harmonic transition-state theory on rev-vdW-DF2 gives the reaction Rh(hfac)(CO)2* → Rh(CF3C(O)CC(CF3)O)(CO)2* + H* on Rh(211) precovered with 5.6 CO per nm² (1.78 nm² cell, hfac: hexafluoroacetylacetonate) (remark: this method missed its lab check on clean surfaces' barriers; may be too fast, as any rise to the separated fragments isn't counted) a log10 of the forward rate constant in s⁻¹ at 200 °C of 4.7, a log10 of the forward rate constant in s⁻¹ at 300 °C of 6.3, a log10 of the forward rate constant in s⁻¹ at 400 °C of 7.4 and a log10 of the reactive uptake coefficient at 300 °C, excluding site blocking by the layer of 0.0. harmonic transition-state theory on RPBE//rev-vdW-DF2 predicts that the reaction MoCl5* + Al* → MoCl4* + AlCl* on Mo(110) precovered with 14.3 Al per nm² (1.12 nm² cell) (remark: it may split as it lands; a lower path, on which other bonds change too, may exist; may be too fast, as any rise to the separated fragments isn't counted) has a log10 of the forward rate constant in site⁻¹ s⁻¹ at 200 °C and unit coverages of 5.4, a log10 of the forward rate constant in site⁻¹ s⁻¹ at 300 °C and unit coverages of 6.8 and a log10 of the forward rate constant in site⁻¹ s⁻¹ at 400 °C and unit coverages of 7.8.